Calculated properties

At the DFT-r2SCAN level, Si6GeCSn4 [C2] (+2.4% biaxial strain in the (001) plane) (remark: without LO-TO splitting) shows a highest zone-center phonon of 542 cm⁻¹.
According to PET-OMAD-S (machine-learned potential), ZnS [P63mc] (+1% uniaxial strain along [1-100], other dimensions held) has an energy relative to the unstrained cell of 0.740 meV/atom and a uniaxial stress, positive in tension of 1.231 GPa.